Simulation summary

Compound	System	Method	Remark	Result
Ga2O3 in the amorphous state	O atom (neighbours Ga at 1.87 Å (which has 4 O), Ga at 1.92 Å (4 O), Ga at 2.07 Å (5 O); 2.29 Å from the defect) at an O vacancy (charge +1; the missing O was bonded to 3 Ga; nearest metals Ga at 1.7 Å, Ga at 2.0 Å, Ga at 2.3 Å, Ga at 3.1 Å and Ga at 3.2 Å)	LAK on r²SCAN geometries	a learned potential made the glass; this form is never the stable one in HSE06	spin-up minus spin-down s-electron count in the atomic PAW sphere 0.008 electrons; p-projected spin density integrated over the atomic PAW sphere 0.039 electrons
a 2-atom Al cluster on monolayer MoS2	lowest form found, unreacted with the surface	DFT-PBEsol	the same calculation in r2SCAN+rVV10 missed its lab check	energy per atom to break the cluster up completely into isolated adatoms on the surface 0.26 eV; E_(N−1) + E_1 − E_N (adsorbed clusters and isolated adatom) 0.53 eV; energy per atom relative to the bulk metal 1.89 eV; E_b = (E_slab + n E_atom − E_cluster/slab)/n 1.92 eV